First-principles data

amorphous InGaZnO4 with 6.9 OH per nm², reaction O-Ta(NtBu)(NEt2)2* + H2O → O-Ta(NtBu)(NEt2)(OH)* + HNEt2 (co-reactant's ligand exchange; following O-H* + Ta(NtBu)(NEt2)3 → O-Ta(NtBu)(NEt2)2* + HNEt2; the grafted Ta is bonded to two O of the surface), 1.16 nm² cell by r²SCAN+rVV10 (remark: one patch of a glass that a learned potential made; the reference surface relaxed to a lower form) → ΔZPE‡ (transition state minus adsorbed state) -0.11 eV, zero-point energy correction to the transition-state energy relative to the separated reactants 0.00 eV, ZPE correction to the adsorption energy of the unreacted adsorbed state 0.10 eV, zero-point vibrational energy (ZPVE) correction to the reaction energy between separated reactants and separated products 0.10 eV
reaction Mo((CH3)3CN)2(N(CH3)2)2(NH3)* → Mo((CH3)3CN)2(N(CH3)2)2* + NH3* on Mo/N-terminated β-Mo2N(001) by rev-vdW-DF2 (remark: this method puts whole depositions too far uphill; the program warned about an electronic state) → ΔEr (each adsorbed species calculated separately) -0.89 eV
asymmetric 50.1° grain boundary (2 -3 0)/(-2 8 -7) (Σ39) in bcc W by PBEsol + spin-orbit coupling + Landauer transport (remark: the same calculation in r2SCAN missed its lab check) → areal resistance 1.78 fΩ m², average reflection probability R for electrons incident from the (2 -3 0) grain 57.9 %, average reflection probability R for electrons incident from the (-2 8 -7) grain 57.6 %, Landauer conductance per unit area 0.3238 ×10¹⁵ S/m²
amorphous Al2O3 surface with an OH density of 7.2 nm⁻², reaction [CH3S]* + MoCl5 → Cl* + [CH3S]MoCl4 at a full inhibitor layer of methanethiol (bound by MeSH + OH* → CH3S* + H2O; 4.5 per nm²), less one molecule per cell,, simulation cell cross-section 1.11 nm² by r²SCAN+rVV10 (remark: an unconfirmed saddle; one patch of a glass that a learned potential made; the slab has a lower form) → reacting Mo···S separation at the transition state 2.38 Å, reacting Cl···Al separation at the transition state 2.79 Å, reacting Mo···Cl separation at the transition state 2.53 Å, reacting S···Al separation at the transition state 2.61 Å
amorphous SiO2 with 4.1 OH per nm², carrying the product of O-H* + Mo(C6H6)2 → O-Mo(C6H6)(C6H6·H)*, reaction Mo(C6H6)(C6H6·H)* + H2 → MoH(C6H6)* + C6H6·H2, 1.45 nm² cell by r²SCAN+rVV10 (remark: not checked against measurements; one patch of a glass that a learned potential made; the precursor's own reaction is doubtful; the slab has a lower form) → reaction energy before product desorption, relative to the separated reactants 0.19 eV, net reaction energy with reactants and products at infinite separation 1.67 eV, E_des of the gaseous product 1.48 eV
cubic Sc2O3 [Ia-3], interstitial H next to interstitial H, in its lowest form at each charge by r2SCAN (remark: the pair may not be bound; not checked against measurements) → (+2/0) defect level above the top of the valence band 2.59 eV, pressure coefficient of ε(+2/0) − EV -5 meV/GPa, shift per unit pressure of the (+2/0) trap depth measured from the conduction band edge, EC − ET 13 meV/GPa
hydroxylated monoclinic ZrO2(-111), with 4.5 bridging OH per nm², bis(ethylcyclopentadienyl)ruthenium adsorbed on a full inhibitor layer of butylphosphonic acid (bound by BuPO3H2 + OH* → PC4H10O3* + H2O; 4.5 per nm²), 1.33 nm² cell by transition-state theory on HSE06-D3(BJ)//r²SCAN+rVV10 (remark: not checked against measurements; the reference layer relaxed to a lower form; with estimated vibrations) → Arrhenius activation energy of molecular desorption at 250 °C 0.67 eV, common logarithm of k_des in s⁻¹ for the molecularly adsorbed species leaving intact at 150 °C 10.2, common logarithm of k_des in s⁻¹ for the molecularly adsorbed species leaving intact at 250 °C 11.8, common logarithm of k_des in s⁻¹ for the molecularly adsorbed species leaving intact at 350 °C 12.8
amorphous HfO2 with 6.7 OH per nm², reaction O-H* + Hf(NEtMe)4 → O-Hf(NEtMe)3* + HNEtMe (Hf(NEtMe)4 = tetrakis(ethylmethylamido)hafnium) at a full inhibitor layer of (dimethylamino)trimethylsilane (bound by SiMe3(NMe2) + H* → SiC3H9* + C2H7N; 2.5 per nm²), 1.19 nm² cell by optB88-vdW//r²SCAN+rVV10 (remark: not checked against measurements; a surface atom is drawn up, over an unknown barrier; one patch of a glass that a learned potential made; other bonds change too) → net reaction energy with reactants and products at infinite separation 0.31 eV
gas-phase dissociative electron attachment e⁻ + Co(CO)2(NO)(OH2) → Co(CO)(NO)(OH2)⁻ (as loosely held pieces) + CO by r²SCAN-D4//ωB97X-D3(BJ) (remark: not checked against measurements) → reaction threshold energy from thermochemistry at 0 K 0.58 eV
hydrogen interstitial defect in amorphous In-Ga-Zn oxide of metal composition In:Ga:Zn = 1:1:4, 156-atom model no. 2 by HSE06 (remark: a learned potential made the glass; the activation energy is too high, to judge by measurements) → percolation barrier for migration, referenced to the deepest site, charge +1 1.39 eV
aluminum nitride (AlN) [P63mc], ordered alloy with Cd substituting for 1 of 8 Al atoms, wurtzite, charge-neutral Al7CdN8 supercell, space group P3m1, uniaxial tension along [0001], other stress components relaxed by RPBE → true stress at 1% elongation 2.43 GPa, true stress at 2.5% elongation 6.12 GPa, true stress at 5% elongation 12.7 GPa, true stress at 7.5% elongation 19.3 GPa, true stress at 10% elongation 24.9 GPa, true stress at 11.8% elongation 27.6 GPa
loss of one Cl atom from adsorbed SiCl2I to the surface, forming SiClI* and Cl*, on Si-terminated NiSi2(111) by RPBE//rev-vdW-DF2 (remark: not checked against measurements) → ΔEr (each adsorbed species calculated separately) -0.08 eV
reaction Rh(cod)(Cp)* → Rh(cyclo[CH2CH2CHCHCH2CHCHCH])(Cp)* + H* on Rh(111) precovered with 5.1 O per nm², 1.57 nm² cell, cod: 1,5-cyclooctadiene by harmonic transition-state theory on optB88-vdW//rev-vdW-DF2 (remark: the same calculation in rev-vdW-DF2 missed its lab check on clean surfaces' barriers; may be too fast, as any rise to the separated fragments isn't counted) → 200 °C forward rate constant, log10(k/s⁻¹) 8.1, 300 °C forward rate constant, log10(k/s⁻¹) 9.1, 400 °C forward rate constant, log10(k/s⁻¹) 9.8
c-boron nitride, B self-interstitial (B_i), charge +2, spin 1/2, about C3v symmetry, nucleus: B with 4 N at 1.47 to 1.71 Å and 1 B at 1.72 Å, 1.72 Å from the atom with the most spin, mean of 3 alike by r²SCAN on HSE06 geometries (remark: this charge is never the stable one) → ¹¹B quadrupolar coupling constant CQ -2.62 MHz, ∫(ρ↑ − ρ↓) dV over the atom's Voronoi cell 0.021 electrons
gas-phase dissociation Mo(EtCp)(NO) → Mo(EtCp) + NO by B2GP-PLYP-D3(BJ)//ωB97X-D3(BJ) (remark: not checked against measurements; a ground state's spin is unsure; spin-contaminated) → 0 K bond dissociation energy 3.38 eV
the reaction CH3CHCH2* → CH3CHCH* + H* on Ru(10-15) by r²SCAN+rVV10//rev-vdW-DF2 (remark: not checked against measurements) → ΔEr (each adsorbed species calculated separately) -0.09 eV
Co(CO)(NO) adsorbed on Co(0001) by rev-vdW-DF2 (remark: a ligand is bound by another atom than usual) → d_min(Co_ads-Co_surf) 2.41 Å, shortest C–Co bond length between adsorbate and surface 1.89 Å, shortest N–Co bond length between adsorbate and surface 1.83 Å, length of the longest Co-O bond within the adsorbed species 1.95 Å, internal C-O bond length of the adsorbate 1.26 Å, internal N-O bond length of the adsorbate 1.32 Å
tantalum(V) nitride (Ta3N5) [Cmcm], interstitial Ni (Ni_i) by HSE06 → shortest Ni–N separation, defect charge +2 2.15 Å, shortest Ni–N separation, defect charge +1 1.97 Å
Σ99 (557)[1-10] symmetric tilt grain boundary in rock-salt MgO by r2SCAN → r_max of interstitial sites (site centre to nearest nucleus) 2.04 Å
WOF4_ads → WOF3_ads + F_ads on silicon-terminated tetragonal WSi2(112) by RPBE//rev-vdW-DF2 (remark: this method puts whole depositions too far uphill) → ΔEr (each adsorbed species calculated separately) -1.87 eV
Si-N bond breaking by acid hydrolysis (H3O⁺, aqueous) in the Si(NH2)3-NHCH3 cluster model of SiCN, with 3 extra explicit water molecules and 1 M etchant, via an associative route other than the lowest route identified by r²SCAN-D4/SMD//B3LYP-D4 (remark: this method missed its lab check; ωB97M-V's Si-N barriers are far below those from measured etch rates) → ΔG‡(25 °C, largest rise from reactants or any earlier minimum) 25.1 kJ/mol
the gas-phase reaction Mo(O)HCl2 → MoOCl + HCl by ωB97M(2)//PBE0-D3(BJ) (remark: not checked against measurements; the saddle lies below the separated products; the products need a change of spin) → single-step enthalpy barrier at 298 K 216.0 kJ/mol
dissociative attachment process e + NbFCl4 → Cl⁻ + NbFCl3 in the gas phase by PBE0-D3(BJ)//ωB97X-D3(BJ) (remark: not checked against measurements) → reaction threshold energy from thermochemistry at 0 K -0.47 eV
gas-phase ion-pair formation e⁻ + InMe2(OSiH3) → InMe2⁺ + SiH3O⁻ + e⁻ by PBE0-D3(BJ)//ωB97X-D3(BJ) (remark: not checked against measurements) → reaction threshold energy from thermochemistry at 0 K 6.87 eV